AsGeNSr2 [P21/m, monoclinic], (010) surface plane, 7.9 Å slab | HSE | calculated energy gap: 0.71 eV
C5Si4W [R3m, rhombohedral], P_{Si} defect (site 4 of 4), site fraction 1/16 | HSE (remark: doubtful: the cells may differ in a second way, such as a distortion that only some of them made, so their differences needn't come from the stated change) | substitutional energy: 0.40 eV
GePb2SiSr2 [Pmn21, orthorhombic] | r²SCAN | mean nearest-neighbour (NN) distance of germanium for a coordination number of 9: 3.256 Å
ordered SnS0.5Se1.5 [Pmn21, orthorhombic], ultrathin sheet, number of layers: 2 | HSE06+D3 | cleaving energy: 0.22 J/m2
SrIr2B2 [Fddd], neutral B vacancy, 30-atom cell | HSE | N(E) within ~0.4 eV of EF: 0.179 states/eV per atom
C3Hf2SiW2 [P63/mmc, hexagonal], P_{C} defect (next to 6 W), 5.56% P-doped | mBEEF | N(E) within ~0.4 eV of EF: 0.360 states/eV per atom
CsClF6 [R-3], (11-20) surface, 15.8 Å film | SevenNet-l3i5 (machine-learned potential) | γ_surf: 0.01 J/m2
Nb6PdPt3Ta6 [R3, rhombohedral] | r²SCAN | V/N: 17.3 Å3/atom
Cd2Pb2Se5Sn [R-3m, rhombohedral] | mBEEF | effective mass of electrons: 0.19 mₑ
Pd7Cu3 [C2/m], neutral H interstitial, 30-atom cell, Pd-rich | HSE (remark: doubtful: it includes the strain energy of another functional's geometry) | E_form: -0.18 eV
MgHgZn4S6 [P3m1] | HSE | calculated largest energy gap near the Fermi level: 2.061 eV | calculated HOMO-LUMO gap: 2.061 eV
Ge2MoPt2Si [Pmc21, orthorhombic], V_{Ge}^{0} defect (next to 2 Ge, 1 Mo and 5 Pt), 24 atoms per supercell, pure elements as reference | HSE (remark: doubtful: it includes the strain energy of another functional's geometry) | E_form: 2.46 eV
Hf6PtAl2 [P-62m], neutral Hf vacancy (12-fold site), 27-atom cell | r²SCAN | mean outward NN displacement Δr around the defect: -0.051 Å | maximum atomic displacement in the host lattice: 0.174 Å
GeSbY2 [Cmcm, orthorhombic], (001) surface plane, 6.1 Å slab | LDA (remark: doubtful: it includes the strain energy of another functional's geometry) | γ_surf: 1.34 J/m2
AgNCO [R-3], Cr substituting for Ag, 1 in 6 | HSE | calculated largest energy gap near the Fermi level: 2.144 eV | calculated HOMO-LUMO gap: 2.144 eV | net spin magnetic moment per cell: 5 μB | largest single-site spin moment (m_max): 3.739 μB
S2Se2SnW [Cm, monoclinic], ultrathin sheet, 1L | HSE | calculated energy gap: 0.00 eV
ordered Ta0.5Nb0.5Rh3 [P4/mmm, tetragonal] | MS1 | N(E) within ~0.4 eV of EF: 0.480 states/eV per atom | mixing enthalpy with respect to Pm-3m TaRh3 and Pm-3m NbRh3: 0.277 meV atom⁻¹
Ba2MgZn3Si4 [P-4m2], Li substituting for Zn (4-fold site), 1 in 12 | r²SCAN+SOC | N(E) within ~0.4 eV of EF: 0.261 states/eV per atom
CoPt4V5 [P4/mmm, tetragonal] | SevenNet-0 (machine-learned potential) | minimum optical phonon frequency ω_min at the Γ point (imaginary modes negative): 44.13 cm^-1
VMo2 [C2/m], (001) surface, 17.4 Å film | GGA-PBEsol | γ_surf: 3.08 J/m2
Pt3Ti2NiAl9 [R3] | LAK | N(E) within ~0.4 eV of EF: 0.444 states/eV per atom
Y2Hf2N3 [C2/m], (001) surface, 10.9 Å film | HSE | calculated energy gap: 0.00 eV
HfSe4Te [P2/m, monoclinic], ultrathin sheet, number of layers: 2 | LDA | E_vac − E_VBM: 5.86 eV
AsGa3In2P4 [Imm2, orthorhombic] | MACE-MPA-0 (machine-learned potential) | G_Hill: 35.66 GPa | isotropic Young's modulus in the Voigt–Reuss–Hill (VRH) scheme: 91.81 GPa | Poisson's ratio from the Hill-averaged bulk and shear moduli: 0.287 | Vickers hardness HV from an empirical formula: 5.384 GPa | longitudinal wave speed cL in a polycrystal: 5.172 km/s | transverse acoustic velocity vT in polycrystalline form: 2.825 km/s
IrO4Ru [I41md, tetragonal] | WC | N(E) within ~0.4 eV of EF: 0.491 states/eV per atom
PtSeTe [P3m1, trigonal], V_{Se}^{0} defect (site 4 of 4), calculated in a cell of 36 atoms | r²SCAN+rVV10 | mean outward NN displacement Δr around the defect: 0.032 Å | maximum atomic displacement in the host lattice: 0.203 Å
Zn4S3Te [R3m], neutral S vacancy (site 1 of 3), 32-atom cell, from the pure elements | GGA-PBEsol | E_form: 3.71 eV
P3Sc7 [P63mc, hexagonal] | GGA-PBEsol | N(E) within ~0.4 eV of EF: 0.995 states/eV per atom
AgMgPdSr [R3m, rhombohedral] | LDA | N(E) within ~0.4 eV of EF: 0.387 states/eV per atom
GeHfO8Sn2 [Cm, monoclinic], V_{O}^{0} defect (site 1 of 8), calculated in a cell of 36 atoms | HSE | calculated largest energy gap near the Fermi level: 3.575 eV | calculated HOMO-LUMO gap: 3.575 eV
D019 Ir3W, Ag_{Ir} defect, site fraction 1/18 | HSE | substitutional energy: 2.59 eV
AuBaGe [P63/mmc, hexagonal], Au_{Ge}^{0} defect, calculated in a cell of 24 atoms | HISS | N(E) within ~0.4 eV of EF: 0.498 states/eV per atom